Simulation summary

| formula | symmetry | system | functional | calculated energy band gap [eV] | experimental value |
|---|---|---|---|---|---|
| FeScGeSe5 | P-1 | - | r2SCAN+rVV10 | 0.5 | - |
| monoclinic Zn7Be7Se10S4 | Cc, No. 9 | - | DFT-HSE06 | 3.6 | - |
| LaGa3N4 | I-42m | no spin | DFT-r2SCAN | 1.3 | - |
| orthorhombic Na2OsF7 | Pnma, No. 62 | - | DFT-r2SCAN | 2.2 | - |
| orthorhombic MnVF4 | Cmmm, No. 65 | - | r2SCAN+U | 1.9 | - |
| trigonal Sb14B19N19Te14S7 | P3, No. 143 | - | DFT-HSE06 | 1.3 | - |
| orthorhombic LaCr3 | Cmcm, No. 63 | - | DFT-r2SCAN | 0.0 | - |
| MoSe4 | P21 | - | r2SCAN+rVV10 | 1.5 | - |
| monoclinic magnesium metavanadate | C2/m, No. 12 | - | r2SCAN+rVV10 | 2.9 | - |
| hexagonal KNbO2 | P63/mmc, No. 194 | - | DFT-HSE06 | 1.9 | - |
| orthorhombic YIn3N4 | Pmn21, No. 31 | - | DFT-r2SCAN | 0.0 | - |
| orthorhombic CrSn2O6 | P21212, No. 18 | - | r2SCAN+U+rVV10 | 0.0 | - |
| tetragonal ZrOTe | P4/nmm, No. 129 | - | r2SCAN+rVV10 | 0.8 | - |
| monoclinic LiGeBO3 | Cc, No. 9 | - | DFT-r2SCAN | 3.1 | - |
| tetragonal Li6TiSi | P4/mmm, No. 123 | - | DFT-r2SCAN | 0.0 | - |
| hexagonal aluminium fluoride | P6322, No. 182 | - | DFT-HSE06 | 10.5 | AlF3 (R-3c): band gap = 11.0 eV (approximate value) |
| monoclinic K4Ag4BrF15 | Cm, No. 8 | - | DFT-HSE06 | 2.3 | - |
| orthorhombic Mg3FeInN4 | C2221, No. 20 | - | DFT-r2SCAN | 1.1 | - |
| tetragonal Ca2OClF | I-4m2, No. 119 | - | TASK | 5.7 | - |
| orthorhombic VPd2 | Immm, No. 71 | - | DFT-r2SCAN | 0.0 | - |
| trigonal SrHfPtAu2 | P3m1, No. 156 | - | DFT-r2SCAN | 0.0 | - |
| monoclinic AgFeF5 | C2/m, No. 12 | - | DFT-HSE06 | 3.0 | - |
| half-Heusler LiCaAs | - | - | DFT-HSE06 | 2.4 | - |
| SnSiSe3 | P21/m | - | rev-vdW-DF2 | 0.7 | - |